Calculated properties

crystal  space group  method  total magnetic moment per atom [μ_B/atom]
Na₂ZnTiO₄  Pc  r2SCAN  0.00
HfVGaC  P6̄m2  PBE  0.00